First-principles data

| compound | space group | case | theory | formation energy [eV/atom] | lab value |
|---|---|---|---|---|---|
| BaZn2 | No. 74 | - | PBEsol | -0.18 | - |
| LiBiFe2O6 | No. 43 | - | r²SCAN+U | -1.42 | - |
| NaTiCl5 | P1 | no spin | r²SCAN+U | -1.80 | - |
| CdI2-type TiTe2 | - | - | rev-vdW-DF2 | -0.71 | formation enthalpy -50.9 kcal/mol |